Calculated properties

Within transition-state theory on r²SCAN+rVV10, the reaction O-H* + Hf(OtBu)4 → O-Hf(OtBu)3* + tBuOH (Hf(OtBu)4 = tetrakis(tert-butoxo)hafnium) on amorphous HfO2 with 6.7 OH/nm² (A = 2.39 nm², P = 10 Pa) (remark: this method missed its lab check on sticking probabilities; one patch of a glass that a learned potential made) is found to have a Arrhenius activation energy of the reaction from the adsorbed state (250 °C) of 0.32 eV, a log10 of the prefactor of the reaction from the adsorbed state in s⁻¹ (250 °C) of 13.3, a log10 of the rate constant of the reaction from the adsorbed state in s⁻¹ (250 °C) of 10.3 and a log10 of the reaction probability per collision (250 °C) of 0.0.

the conversion of Ta(NH3)Br2* to Ta(HBr)(NH2)Br* on N-terminated ε-TaN(10-11) was studied in rev-vdW-DF2 (remark: this method puts whole depositions too far uphill), where its reaction energy (each species adsorbed separately) equals 1.30 eV.